DFT-PBEsol run on BaZnSi in No. 187 finished: calculated band gap E_g = 0.0 eV
rev-vdW-DF2 run on ZrTiAg in I4mm (remark: without LO-TO splitting) finished: highest phonon wavenumber at q = 0 (without LO–TO splitting) = 245 cm⁻¹
DFT-PBEsol run on Sn2Ge3S2Se3 in No. 160, -2.25% [0001] uniaxial strain (remark: doubtful: it relaxed to a cell whose proportions differ from the given one's by over 8%; without LO-TO splitting) finished: highest phonon wavenumber at q = 0 (without LO–TO splitting) = 238 cm⁻¹
DFT-PBEsol run on CaLa2ZrO6 in R-3 finished: bulk modulus = 100 GPa
DFT-PBEsol run on SrZrTeO6 in No. 149 finished: wavenumber of the lowest-lying optical phonon at the Brillouin zone centre (negative if imaginary) = 84.76 cm⁻¹, ε_∞ (isotropic average) = 3.725, zero-frequency electronic refractive index (directional average) = 1.930, birefringence Δn (n_e − n_o) = -0.270
r2SCAN+rVV10 run on LaYCo in Immm, +1.6% uniaxial strain along [100] finished: mean density of states in a window of roughly ±0.2 eV centred on E_F = 0.845 states/eV per atom, strain energy per atom = 1.543 meV per atom, uniaxial stress σ (positive in tension) = 1.130 GPa
r2SCAN+rVV10 run on ordered BaSe0.5Te0.5 in No. 166 finished: average volume per atom = 39 Å³/atom
DFT-r2SCAN run on Mg2Zn3S3Se2 in No. 160 finished: crystal density = 3.756 g/cm³, average nearest-neighbor distance = 2.403 Å, a-axis length = 3.952 Å, lattice parameter c = 48.92 Å, avg. NN distance at the Mg site (4 neighbors) = 2.486 Å